{"compound": "rhombohedral potassium silver indium chloride KAg2InCl6", "space_group": "R3", "method": "r2SCAN+rVV10", "electron band mass [m₀]": 0.45}
{"compound": "Zn8Ga", "space_group": "I4/mmm", "method": "DFT-r2SCAN", "⟨V_Bader⟩(Zn) [Å³]": 14.4, "⟨V_Bader⟩(Ga) [Å³]": 16.5}